Computed values

DFT (PBEsol) predicts that CaCoNiSn2 (space group I-4m2) has an E$_{form}$ of -0.30 eV per atom.

DFT (PBEsol) predicts that Lu$_2$GeO$_2$ (space group I4/mmm) has an E$_{form}$ of -2.44 eV per atom.

PET-OMat-S (machine-learned potential) gives GeTi$_2$C$_2$Sn (space group I$\bar{4}$m2) an E$_{form}$ of 0.35 eV per atom.

vdW-DF predicts that Nb2Rh3 (space group Immm) (remark: doubtful: it includes the strain energy of another functional's geometry) has an E$_{form}$ of -0.37 eV per atom.

PET-OMAD-S (machine-learned potential) predicts that Na$_4$In$_4$As$_3$P (space group P1) has an E$_{form}$ of -0.33 eV per atom.

DFT (PBEsol) predicts that Cs$_3$K$_3$As$_2$ (space group R$\bar{3}$m) has an E$_{form}$ of -0.16 eV per atom.

SevenNet-l3i5 (machine-learned potential) gives Li$_3$NpS$_4$ (space group Fmmm) an E$_{form}$ of -1.26 eV per atom.

BEEF-vdW gives Al$_3$Cu$_7$ (space group Cm) (remark: doubtful: it includes the strain energy of another functional's geometry) an E$_{form}$ of -0.09 eV per atom.